Calculated properties

We ran N12 on Ba₃Se₂Te [#164] and found that its B_0 is 34 GPa. When BaKSb [#194] is calculated with LDA, the B_0 is 28 GPa. When H₂K₂Te [#15] is calculated with PBEsol+SOC, the B_0 is 14 GPa. We ran PBEsol on AsGa₄In₂N₂Sb₃ [#1] and found that its B_0 is 71 GPa. We ran PBEsol on PtSr₂Zn [#160] and found that its B_0 is 27 GPa. We ran SevenNet-l3i5 (machine-learned potential) on Pb2HfNbO6 [R3m] and found that its B_0 is 131 GPa. When Al₃As₅In₂ [#119] is calculated with PET-OMAD-S (machine-learned potential), the B_0 is 62 GPa. We ran PET-MAD-S 1.6 (machine-learned potential) on P₄Sr₃Zn₂ [#12] and found that its B_0 is 55 GPa. We ran PET-OMat-S+D3(BJ) (machine-learned potential) on AsGa₅InN₅ [#156] and found that its B_0 is 130 GPa. When KLiS [P4/nmm] is calculated with PET-OMAD-S (machine-learned potential), the B_0 is 29 GPa. We ran PBEsol on Co₂Hf₂MoTa [#42] and found that its B_0 is 201 GPa. We ran PET-OMat-S (machine-learned potential) on Nb₂PtTa₂ [#8] and found that its B_0 is 193 GPa.